{"formula": "non-crystalline titanium tantalum aluminum oxide (Ti0.49Ta0.31Al0.2O2.055)", "xc": "DFT (r2SCAN)", "remark": "a learned potential made the glass", "ε(0)": 20.848}
{"formula": "non-crystalline AlYSiON (25.5 at.% Al, 11 at.% Y, 5.9 at.% Si, 39.1 at.% O and 18.4 at.% N)", "xc": "r2SCAN+rVV10", "remark": "a learned potential made the glass", "mean Born effective charge (BEC) on aluminum atoms [e]": 2.67, "mean Born effective charge (BEC) on nitrogen atoms [e]": -2.38, "mean Born effective charge (BEC) on oxygen atoms [e]": -2.10, "mean Born effective charge (BEC) on silicon atoms [e]": 3.01, "mean Born effective charge (BEC) on yttrium atoms [e]": 3.66}